compound	case	theory	remark	result
reaction SiH2Cl2* → SiH2Cl* + Cl* on Si-terminated MnP-type RhSi(011) (axes b < a < c) precovered with 4.4 CH2CHCH2 per nm²	surface cell area 1.58 nm²	optB88-vdW//rev-vdW-DF2	the same calculation in rev-vdW-DF2 missed its lab check on clean surfaces' barriers; the barrier may be too high, as the path starts above the reactants' lowest state; the layer rearranges into a higher form than its reference, and a lower one may exist	barrier height from the adsorbed reactant to the transition state 2.60 eV; E_a,app (from the gas-phase reactant) 2.10 eV
the reaction Rh(acac)(cod)* → Rh(acac)* + cod* on Rh(211) precovered with 7.9 O per nm²	1.78 nm² cell, acac: acetylacetonate, cod: 1,5-cyclooctadiene	rev-vdW-DF2	this method missed its lab check on clean surfaces' barriers; the surface itself rearranges; DFT didn't follow the whole path	barrier height from the adsorbed reactant to the transition state 1.37 eV
SiCHCH₂* → CH₂CH* + Si* step on the (001) face of Al/Cu-terminated η2-CuAl, indexed with b < c < a	-	RPBE//rev-vdW-DF2	-	barrier height from the adsorbed reactant to the transition state 0.53 eV
H₂ dissociation (H₂* → 2 H*) on Mo(110) with 1.8 preadsorbed CH₂CHCHCH₂ per nm²	surface cell area 1.12 nm²	r2SCAN+rVV10//rev-vdW-DF2	the same calculation in rev-vdW-DF2 missed its lab check on clean surfaces' barriers; the layer has a lower arrangement that the search missed	barrier height from the adsorbed reactant to the transition state 0.18 eV; reverse activation barrier from the separately adsorbed products 1.51 eV; E_a,app (from the gas-phase reactant) -0.45 eV
dissociation step *SiH₂(CH₃)₂ → *SiH₂CH₃ + *CH₃ on the (111) facet of Ni	-	rev-vdW-DF2	this method missed its lab check; the path may rise further; it probably has a faster way to split; only an estimate, as no saddle converged; further bonds break past the saddle	barrier height from the adsorbed reactant to the transition state 0.05 eV; E_a,app (from the gas-phase reactant) -0.26 eV
reaction Al(CH3)2Cl* → Al(CH3)2* + Cl* on Al-terminated RuAl(100) precovered with 2.5 Me-amd per nm²	1.61 nm² cell, Me-amd: N,N'-dimethylacetamidinate	rev-vdW-DF2	this method missed its lab check on clean surfaces' barriers; the saddle has no imaginary mode on a rigid slab; the layer rearranges into a higher form than its reference, and a lower one may exist	barrier height from the adsorbed reactant to the transition state 0.35 eV
the reaction CH3OH* → CH3O* + H* on Ir(211) precovered with 1.6 acac per nm²	1.82 nm² cell, acac: acetylacetonate	RPBE//rev-vdW-DF2	the layer has a lower arrangement that the search missed; the barrier may be too high, as the path starts above the reactants' lowest state; the search may have missed a lower arrangement of the layer	barrier height from the adsorbed reactant to the transition state 0.58 eV; reverse activation barrier from the separately adsorbed products 1.14 eV
the reaction Mo((CH3)3CN)2(N(CH3)2)* → Mo((CH3)3CN)2* + N(CH3)2* on Si-terminated Mo5Si3(110)	-	RPBE//rev-vdW-DF2	-	barrier height from the adsorbed reactant to the transition state 0.02 eV
the reaction Ti(N(CH3)2)3(Cp)* → Ti(N(CH3)2)3* + (Cp)* on Si-terminated C49-TiSi2(021) (axes a < c < b)	-	optB88-vdW//rev-vdW-DF2	the same calculation in rev-vdW-DF2 missed its lab check; only an estimate, as no saddle converged	barrier height from the adsorbed reactant to the transition state 0.89 eV; E_a,app (from the gas-phase reactant) -0.45 eV
Ta(CH₃)₃Cl₂* → Ta(CH₃)₂Cl₂* + CH₃* on Al₃Ta(110) with Al termination and a C₂H₅ precoverage of 5.0 per nm²	surface cell area 1.4 nm²	optB88-vdW//rev-vdW-DF2	the same calculation in rev-vdW-DF2 missed its lab check on clean surfaces' barriers; the barrier may be too high, as the path starts above the reactants' lowest state; a lower path may have been missed; DFT didn't follow the whole path	barrier height from the adsorbed reactant to the transition state 1.53 eV; E_a,app (from the gas-phase reactant) 0.92 eV
elementary step Al(CH₃)₂F* + * → Al(CH₃)₂* + F* on Pt(111)	-	rev-vdW-DF2	this method missed its lab check; a bond is so stretched that an adsorbate may be little more than its pieces; the barrier may be far too high, as the path may not begin at the reactant's lowest pose; a reactant or product has no intact minimum	barrier height from the adsorbed reactant to the transition state 1.65 eV
reaction Cu(P(CH3)3)(acac)* → Cu(P(CH3)3)* + acac* on Al-terminated θ-CuAl2(001) precovered with 16.4 H per nm²	1.83 nm² cell, acac: acetylacetonate	rev-vdW-DF2	this method missed its lab check on clean surfaces' barriers; the surface itself rearranges; a bond is so stretched that an adsorbate may be little more than its pieces; the layer rearranges into a higher form than its reference, and a lower one may exist; an adsorbed state may be short-lived; it may split as it lands; may include a further rebuilding of the surface; further bonds break past the saddle	barrier height from the adsorbed reactant to the transition state 0.13 eV
the reaction SiF4* → SiF3* + F* on Si-terminated NbSi2(10-12) precovered with 5.2 Cl per nm²	1.53 nm² cell	RPBE//rev-vdW-DF2	the reactant is unbound in this method, so this means little	barrier height from the adsorbed reactant to the transition state 1.47 eV
reaction HfH(cyclo[CCHCHCHCH])(NH)Cl* → HfH(cyclo[CCHCHCHCH])(NH)* + Cl* on Hf/N-terminated HfN(100)	-	r2SCAN+rVV10//rev-vdW-DF2	the same calculation in rev-vdW-DF2 missed its lab check	barrier height from the adsorbed reactant to the transition state 0.32 eV
the reaction N2H4* → 2 NH2* on Ru(0001) precovered with 1.3 chd per nm²	1.59 nm² cell, chd: 1,3-cyclohexadiene	optB88-vdW//rev-vdW-DF2	the same calculation in rev-vdW-DF2 missed its lab check on clean surfaces' barriers; the search may have missed a lower arrangement of the layer	barrier height from the adsorbed reactant to the transition state 0.21 eV; reverse activation barrier from the separately adsorbed products 2.03 eV
reaction ZrI* → Zr* + I* on Al-terminated D023-ZrAl₃(110)	-	rev-vdW-DF2	this method missed its lab check	barrier height from the adsorbed reactant to the transition state 0.96 eV
the reaction Pt(CH3)3(Cp)* → Pt(CH3)2(Cp)* + CH3* on Si-terminated PtSi(011) (axes b < a < c) precovered with 17.7 Pt per nm²	1.58 nm² cell	rev-vdW-DF2	this method missed its lab check on clean surfaces' barriers; an adsorbed state may be short-lived; the barrier may be far too high, as the path may not begin at the reactant's lowest pose	barrier height from the adsorbed reactant to the transition state 0.90 eV
SiHCl₃* → SiHCl₂* + Cl* on the Ni/Si-terminated NiSi(010) surface (lattice parameters b < a < c)	-	r2SCAN+rVV10//rev-vdW-DF2	the same calculation in rev-vdW-DF2 missed its lab check	barrier height from the adsorbed reactant to the transition state 0.30 eV; E_a,app (from the gas-phase reactant) -0.94 eV
reaction Co(Me-amd)2* → Co(Me-amd)* + Me-amd* on Co/Si-terminated CoSi(100) precovered with 2.6 N(CH3)2 per nm²	1.56 nm² cell, Me-amd: N,N'-dimethylacetamidinate	RPBE//rev-vdW-DF2	a lower path may have been missed; DFT didn't follow the whole path; the reactant is unbound in this method, so this means little	barrier height from the adsorbed reactant to the transition state 0.57 eV
reaction Si2Cl6* → 2 SiCl3* on Si-terminated CoSi2(111) precovered with 3.4 acac per nm²	1.49 nm² cell, acac: acetylacetonate	RPBE//rev-vdW-DF2	the surface itself rearranges; the layer rearranges into a lower form than its reference; the layer has a lower arrangement that the search missed; counts from the reactant's rearranged layer; the top may be too high, as its layer is in a higher form than the reactant's; the barrier may be too low, as DFT didn't follow the whole path; the reactant is unbound in this method, so this means little	barrier height from the adsorbed reactant to the transition state 1.74 eV
the reaction Al(N(CH3)2)2Cl* → Al(N(CH3)2)2* + Cl* on Al-terminated Ni2Al3(10-11)	-	RPBE//rev-vdW-DF2	-	barrier height from the adsorbed reactant to the transition state 0.73 eV; E_a,app (from the gas-phase reactant) -1.17 eV
reaction Al(N(CH3)2)(dmap)* → Al(dmap)* + N(CH3)2* on Al-terminated NiAl(100)	dmap: 1-dimethylamino-2-propoxide	optB88-vdW//rev-vdW-DF2	the same calculation in rev-vdW-DF2 missed its lab check	barrier height from the adsorbed reactant to the transition state 0.72 eV
reaction Al(CH3)3* → Al(CH3)2* + CH3* on Al-terminated γ-TiAl(110) precovered with 4.4 N(CH3)2 per nm²	surface cell area 1.37 nm²	RPBE//rev-vdW-DF2	an adsorbed state may be short-lived; it may split as it lands; the saddle has no imaginary mode on a rigid slab; the layer rearranges into a higher form than its reference, and a lower one may exist; the reactant is unbound in this method, so this means little	barrier height from the adsorbed reactant to the transition state 2.57 eV
the reaction CCHCHCHCHC* → CCHCHCCHC* + H* on Mo/Si-terminated tetragonal MoSi2(110)	-	optB88-vdW//rev-vdW-DF2	the same calculation in rev-vdW-DF2 missed its lab check; the barrier may be too low, as DFT didn't follow the whole path	barrier height from the adsorbed reactant to the transition state 0.99 eV